Calculated properties

At the HSE06 on r2SCAN geometries level, an O atom (bonded to 1 In and 3 Zn; to 1 Ga and 2 Zn without the defect; 2.66 Å from the defect) at an O vacancy holding two H (charge 0; as two H on metals; the missing O was bonded to 1 In and 3 Zn; nearest metals Zn at 1.8 Å, In at 1.9 Å, Zn at 2.0 Å, Zn at 3.2 Å and Zn at 3.2 Å) in reduced-density amorphous InGaZnO4 (ρ = 4.75 g cm⁻³) (remark: such values missed their lab check; a learned potential made the glass; includes a lasting rearrangement of the glass) shows a C_Q (e²qQ/h) of ¹⁷O of 2.73 MHz.